A neutral Se-on-W antisite (next to 6 S) in WMoSSe3 (space group P-6m2) (36-atom cell, from the pure elements) was studied in TM (remark: doubtful: it includes the strain energy of another functional's geometry), where its E_f equals 5.07 eV.

Within PBEsol+DMFT, a rhombohedral KRuO3(10-11) slab (space group R-3m) (film 8.9 angstroms in thickness) is found to have a largest persistent d-electron local moment in the paramagnet of 0.457 Bohr magnetons, an instantaneous d-shell moment (maximum over sites) of 1.629 Bohr magnetons and a quasiparticle mass enhancement 1/Z of 1.400.

A bromine dopant on a sulfur site (BrS) (site 4 of 4) in rhombohedral CdZn5S6 (space group R3) (sublattice concentration 1/12) was studied in hybrid DFT (HSE06), where its calculated widest DOS gap near the Fermi level EF equals 2.669 eV and its calculated E_gap (HOMO-LUMO) equals 0.000 eV.

Within revPBE0, orthorhombic ZrO2 (space group Pnma) is found to have a calculated bandgap of 6.53 eV. Measurements on ZrO2 (phase not stated) find a band gap of 5.7 eV (approximate).

A silver dopant on a zinc site (AgZn) in tetragonal La3Zn2Ga (space group P4/mmm) (sublattice concentration 1/8) was studied in vdW-DF, where its near-Fermi-level density of states (DOS, window half-width ≈ 0.4 eV) equals 0.919 states/eV per atom.

A neutral Al-on-Mo antisite (site 1 of 3) in Mo4AgCuAl10 (space group Pmmm) (32-atom cell, from the pure elements) was studied in DFT (PBEsol), where its E_f equals 1.67 eV.

Within DFT (r2SCAN), a nitrogen dopant on a phosphorus site (NP) (next to 3 Nb and 3 Ta) in trigonal TaNbMoP3 (space group P3m1) (sublattice concentration 1/12) is found to have a lattice parameter along the a axis of 3.277 Å, a lattice constant c of 9.685 Å, an average nearest-neighbor distance at the 6-coordinate dopant site of 2.400 Å and a lattice volume change on a per-atom basis of -2.446 %.

Within DFT (PBEsol), the (110) surface of Y5PdTe4 (space group I4/m) (13.4 Å film) is found to have a work function of 3.43 eV.

Within DFT (PBEsol), an aluminum dopant on a silver site (AlAg) in alpha-AgGaO2 (sublattice concentration 1/7) is found to have a substitutional energy of -1.14 eV.

Within hybrid DFT (HSE06), an orthorhombic Ag3PSe4(100) slab (space group Pmn2_1) (film 7.8 angstroms in thickness) is found to have a calculated bandgap of 2.45 eV.

An yttrium dopant on a calcium site (YCa) in cubic CaSiO3 perovskite (space group Pm-3m) (doped with 25% yttrium) was studied in r2SCAN+D3(BJ)-ATM (remark: doubtful: the cell's symmetry or starting geometry may have kept it from a lower structure), where its calculated widest DOS gap near the Fermi level EF equals 4.720 eV.

A freestanding sheet of Sn3TeSe8 was studied in DFT (LDA), where its VBM depth below vacuum equals 5.66 eV.

Within DFT (r2SCAN), tetragonal BaAuIn2Si (space group I4mm) is found to have an E_form of -0.54 eV atom⁻¹.

a tetragonal Mg5HfAg4(110) slab (space group P4/mmm) (film 8.9 angstroms in thickness) was studied in r2SCAN+SOC (remark: doubtful: it includes the strain energy of another functional's geometry), where its surface formation energy equals 1.07 J/m2.

Within DFT (r2SCAN), tetragonal Ti4Fe3Ir (space group P4/mmm) (remark: doubtful) is found to have a near-Fermi-level density of states (DOS, window half-width ≈ 0.4 eV) of 0.537 states/eV per atom, a spin polarization around the Fermi energy of 19.63 % and a maximum spin magnetic moment on a single atom of 1.457 Bohr magnetons.

Within DFT (r2SCAN), a cubic BNbO4(110) slab (space group F-43m) (film 8.1 angstroms in thickness) is found to have a VBM depth below vacuum of 6.12 eV.

Within DFT (r2SCAN), rhombohedral La4HfTi2O12 (space group R-3) is found to have an E_form of -3.76 eV atom⁻¹.

monoclinic YSc2InN4 (space group P2/m) was studied in DFT (PBEsol), where its elastic-constant Debye temperature TD equals 658.4 K.

Within DFT (PBEsol), Na2BiInSe4 (space group P2/m) is found to have an E_form of -0.75 eV atom⁻¹.

an orthorhombic RbLiO(010) slab (space group Pnma) (film 8.7 angstroms in thickness) was studied in EV93, where its VBM depth below vacuum equals 2.27 eV.

monoclinic Au3Zn5Cu3 (space group Cm) was studied in DFT (r2SCAN), where its near-Fermi-level density of states (DOS, window half-width ≈ 0.4 eV) equals 0.251 states/eV per atom and its enthalpy of mixing ΔH_mix from the C2/m end members Au3Cu8 and Au3Zn8 equals -53.91 meV atom⁻¹.

Within MACE-MPA-0+D3(BJ) (machine-learned potential), an orthorhombic LiTaO3(010) slab (space group Cmcm) (film 15.1 angstroms in thickness) is found to have a surface formation energy of 2.86 J/m2.

The (110) surface of InGa2AlO6 (space group C2/c) (13.0 Å film) was studied in PBEsol+D3 (remark: doubtful: it includes the strain energy of another functional's geometry), where its surface formation energy equals 1.27 J/m2.

Within hybrid DFT (HSE06), Y2Sc2O (space group P4/mmm) is found to have a near-Fermi-level density of states (DOS, window half-width ≈ 0.4 eV) of 0.779 states/eV per atom.